DFT results

## Bi atom adsorbed on the surface of a freestanding 1T-PtS2 monolayer
hybrid DFT (HSE06) results
remark: such sites, shapes and spins missed their lab check
out-of-plane height of Bi above the monolayer's outer atomic plane in the +1 charge state: 2.56 Å
net atomic charge of Bi from Bader analysis, charge state +1: 0.66 e
M_tot (spin only, q = 0): 1 Bohr magnetons
shortest Bi–S bond length, charge state 0: 2.50 Å
net atomic charge of Bi from Bader analysis, charge state 0: 0.83 e
M_tot (spin only, q = -1): 0.0 Bohr magnetons